First-principles data

formula, space group, case, method, remark, result
orthorhombic Pb2SbVO6, "Amm2, No. 38", -, PBEsol, "doubtful: the run may have ended in a false, metastable or unconverged electronic or spin state", ρ_calc 8.825 g/cm3; mean nearest-neighbour (NN) spacing 2.071 Å; lattice parameter a 8.066 Å; b lattice parameter 5.622 Å; cell length c 5.668 Å; average distance from the V site to its 4 nearest neighbors 1.965 Å
monoclinic ordered In0.5GaAl0.5S3, "Cm, No. 8", -, rSCAN, doubtful: it includes the strain energy of another functional's geometry, ΔHf -0.84 eV per atom
Mg2CdZnO4, Pm, -, LDA, -, directional harmonic mean hole mass ⟨1/mh*⟩⁻¹ 0.709 m_e
rhombohedral PdAu, "R-3m, No. 166", ε_biax = -1.5% in the (10-10) plane, WC, -, calculated E_gap 0.00 eV
tetragonal YAlN2, "P4/mmm, No. 123", at the lattice parameters of YScN2, MACE-MPA-0 (machine-learned potential), -, lowest Γ-point phonon frequency excluding acoustic modes (imaginary reported as negative) -403.1 cm-1
monoclinic PbGe3Si2N8, "Pm, No. 6", -, PBE+D3, doubtful, directional harmonic mean hole mass ⟨1/mh*⟩⁻¹ 2.572 m_e
orthorhombic Al3PAsSb, "Imm2, No. 44", -, PBEsol, -, bulk elastic modulus 69 GPa
tetragonal ordered AlP0.75As0.25, "I-42m, No. 121", ε_biax = +1% in the (001) plane, GFN1-xTB (tight binding), -, energy relative to the unstrained structure 1.271 meV/atom; direction-averaged in-plane stress σip (positive for tension) 0.932 GPa